Computed values

Crystal & Space group & System & Method & Remark & Result & measured \\
\hline
La2AuZn4Al3 & P-4m2 & - & hybrid DFT (HSE06) & - & N(E) within ~0.4 eV of E$_F$ 0.382 states/eV per atom & - \\
Sn$_3$AlZn$_4$Sr$_2$ & C222 & In-for-Zn substitution (InZn) (site 2 of 3), site fraction 1/12 & vdW-DF & doubtful: it includes the strain energy of another functional's geometry & energy of substitution 0.26 eV & - \\
Y$_8$CSe$_3$S$_4$ & R$\bar{3}$m & neutral Y interstitial (Y$_{\mathrm{i}}$), 32-atom supercell & DFT (r2SCAN) & - & max. displacement of host atoms 1.050 Å & - \\
Ti2GaC & R3m & (11-20) surface, 7.6 Å film & DFT (r2SCAN) & - & calculated band-gap energy 0.00 eV & - \\
CoIrGe$_2$ & Fm$\bar{3}$m & (1 1 0)-oriented surface, 4.2 Å thick layer & DFT-PBEsol & - & work function Φ 5.04 eV & - \\
PdLuAs & P31m & neutral antisite Pd on the Lu sublattice (PdLu), relative to the pure elements, supercell of 27 atoms & DFT-PBEsol & - & defect formation enthalpy ΔH$_f$ 2.94 eV & - \\
RuY$_3$O$_7$ & C222$_1$ & Lu-for-Y substitution (LuY) (6-fold site), site fraction 1/12 & DFT-PBEsol & not the ground state & energy of substitution 0.35 eV & - \\
chalcopyrite ZnSiAs$_2$ & I$\bar{4}$2d & - & TASK & - & threshold energy for strong absorption (10 per micrometer) 2.932 eV; reflectance (589 nm) 28.88 %; RI at 589 nm 3.324; imaginary refractive index (589 nm) 0.000; RI at 193 nm 1.947; imaginary refractive index (193 nm) 2.608 & refractive index = 3.19 (chalcopyrite, at 10600 nm) \\
Ge2STe & R3m & - & DFT (r2SCAN) & - & calculated largest energy gap near the Fermi level 0.362 eV; calculated occupied-unoccupied gap 0.362 eV & - \\
GaInSTe & R3m & - & PET-MAD-S 1.6+D3(BJ) (machine-learned potential) & - & incompressibility 30 GPa & - \\
C15b SnCu$_4$Mg & - & - & DFT (r2SCAN) & - & N(E) within ~0.4 eV of E$_F$ 0.194 states/eV per atom & - \\
Pd4CuSn & C2/m & - & r2SCAN+SOC & doubtful: it includes the strain energy of another functional's geometry & ΔE$_f$ -0.33 eV/atom & - \\